{"formula": "LuOI (lutetium oxyiodide)", "sg": "P4/nmm", "xc": "r2SCAN+rVV10", "E_f [eV/atom]": -3.0}
{"formula": "Sn2Mg5Ge2", "sg": "Cmce", "xc": "r2SCAN meta-GGA", "product of resistivity and electron mean free path along the least favourable axis [×10⁻¹⁶ Ω m²]": 337}
{"formula": "Al2Ir2CoVTi2", "sg": "P-4m2", "xc": "r2SCAN meta-GGA", "modulus of rigidity (G) [GPa]": 115, "Young's modulus of elasticity [GPa]": 289, "Poisson's ratio": 0.26, "mass density [g/cc]": 9.54, "bulk modulus −V(∂P/∂V) [GPa]": 200, "universal anisotropy": 0.33}
{"formula": "PtMg2Si2", "sg": "P4/mbm", "xc": "r2SCAN meta-GGA", "mass density [g/cc]": 5.96}